formula, symmetry, system, functional, remark, result
bridged organosilica glass (SiCOH) with 25% CH2 and 75% O bridges (simulated as Si32C16O48H32), -, "one Xe atom, saddle-point configuration, bottleneck ring of one model cell (10 Si, 3 C, 7 O), center-to-nearest-atom distance 1.27 Å in the undisturbed glass, minimum contact distance 2.57 Å (Xe···H)", r²SCAN+rVV10, the glass is a bond-switching model, Bader effective charge of xenon 0.04 e; max. glass-atom displacement 1.98 Å; glass-network distortion energy ΔE_dist 1.44 eV
gas-phase reaction Ge(OtBu)2 → Ge(OH)(OtBu) + Me2C=CH2, -, -, r²SCAN-D4//PBE0-D3(BJ), not checked against measurements, reaction enthalpy at 298 K 57.2 kJ mol⁻¹
W (tungsten), "Pm-3n, #223", "bound vacancy–oxygen pair, the lowest of the inequivalent W sites, O next to 4 W, including the vacancy's formation, O taken from H2O with release of H2", PBEsol on rescaled r²SCAN geometries, not checked against measurements, solution energy without ZPE correction 4.21 eV; E_sol incl. r2SCAN ZPE 3.99 eV
reaction ScO(OH)(g) → Sc(OH)(g) + O(g), -, -, CCSD(T)//ωB97X-D3(BJ), not checked against measurements, "bond strength (BDE, 0 K) 6.55 eV"